{"compound": "ZnCuPdSr", "space_group": "R3m, no. 160", "method": "r2SCAN", "n(Pd 4d) per atom summed over filled states": 9.6, "occupied Pd 4d band center relative to the Fermi level [eV]": -3.10, "n(Cu 3d) per atom summed over filled states": 9.8, "occupied Cu 3d band center relative to the Fermi level [eV]": -2.92, "n(Zn 3d) per atom summed over filled states": 10, "occupied Zn 3d band center relative to the Fermi level [eV]": -7.33}
{"compound": "OsInO4", "space_group": "P2_1/c, no. 14", "method": "r2SCAN", "minimum osmium–oxygen bond distance d_min [Å]": 1.93, "minimum indium–oxygen bond distance d_min [Å]": 2.10}
{"compound": "TlGdTe2", "space_group": "R-3m", "method": "r2SCAN+rVV10", "electron mass m* in the basal (ab) plane [m₀]": 0.64, "electron effective mass me* along the c direction [m₀]": 5.0}
{"compound": "YLaSi3", "space_group": "Cmcm, no. 63", "method": "r2SCAN", "Fermi-level DOS projected onto La 5d orbitals (per eV per La atom)": 0.42, "Fermi-level DOS projected onto La 4f orbitals (per eV per La atom)": 0.14, "Fermi-level DOS projected onto Y 4d orbitals (per eV per Y atom)": 0.47, "Fermi-level DOS projected onto Si 3p orbitals (per eV per Si atom)": 0.22}
{"compound": "Y2Be2GeO7", "space_group": "P-421m", "method": "r2SCAN", "electron band mass [m₀]": 0.56}
{"compound": "Sn2MgF6", "space_group": "P2_1/c, no. 14", "method": "r2SCAN shifted to the HSE06 gap", "refractive index at 589 nm for light polarized along b": 1.61, "589 nm refractive index for polarization 13° off the c-axis": 1.63, "index of refraction at 47° to the a-axis for a wavelength of 589 nm": 1.63}
{"compound": "Sc3HfIr2", "space_group": "Pmc21", "method": "r2SCAN", "density of electronic states at εF [per eV per atom]": 0.94}
{"compound": "Sr3CaCu4O8", "space_group": "Pmmm", "method": "r2SCAN", "band gap pressure coefficient [meV/GPa]": 0.1, "computed ∂Eg/∂(ln V) [eV]": -0.01, "normalized volume derivative of the magnetic moment, (V/M)(dM/dV)": 0.19, "modulus of hydrostatic compression [GPa]": 120}
{"compound": "ordered Hf0.5Ti1.5Cu", "space_group": "P4mm, no. 99", "method": "r2SCAN", "density of electronic states at εF [per eV per atom]": 0.47}
{"compound": "C5H8O5Zn", "space_group": "P2_1/c, no. 14", "method": "r2SCAN+rVV10", "formation enthalpy [eV per atom]": -0.8}
{"compound": "W3NbS8", "space_group": "Pmm2, no. 25", "method": "r2SCAN+rVV10", "remark": "metallic, and in good metals electrons carry most of the heat", "K/μ": 1.54, "vl [km s⁻¹]": 4.08, "shear sound velocity [km s⁻¹]": 2.41, "mean acoustic wave velocity [km s⁻¹]": 2.67, "Debye temperature [K]": 301, "theoretical minimum κL [W/mK]": 0.71}
{"compound": "SnSr2S5", "space_group": "P2_12_12, no. 18", "method": "HSE06", "computed min. direct gap [eV]": 1.95, "computed band gap with SOC [eV]": 1.95, "computed SOC-corrected minimum direct gap [eV]": 1.95, "experiment": "SnSr2S5 (monoclinic): band gap 2.38 eV"}
{"compound": "PrOI", "space_group": "P4/nmm", "method": "r2SCAN+rVV10", "ΔE(VB1–VB2) [eV]": 0.00}
{"compound": "Ba2GeSi3O10", "space_group": "P2_1, no. 4", "method": "r2SCAN shifted to the HSE06 gap", "refractive index at 589 nm for light polarized almost perpendicular to the bc plane": 1.63, "589 nm refractive index for polarization 4° off the c-axis": 1.64, "refractive index at 589 nm for light polarized along b": 1.66}
{"compound": "Sc3AsSe2", "space_group": "C2/m, no. 12", "method": "r2SCAN", "n(Se 4p) per atom summed over filled states": 4.8, "occupied Se 4p band center relative to the Fermi level [eV]": -5.03}
{"compound": "WTiCoO6", "space_group": "P-31c, no. 163", "method": "r2SCAN+U", "principal EFG component Vzz at the Co site [×10²¹ V/m²]": 8.17, "asymmetry parameter of the electric field gradient at Co": 0.00, "magnitude of the Co quadrupole coupling constant [MHz]": 83.0, "maximum cobalt nuclear quadrupole resonance (NQR) frequency [MHz]": 17.8, "principal EFG component Vzz at the Ti site [×10²¹ V/m²]": 1.31, "asymmetry parameter of the electric field gradient at Ti": 0.00}